First-principles data

Ga3N2P (space group C2), (100) surface, 10.1 Å film / r²SCAN / EA 4.30 eV
Bi$_2$Te$_2$Se (001) surface (space group P2$_1$/m, no. 11), 11.9 Å thin film / HISS / EA 3.87 eV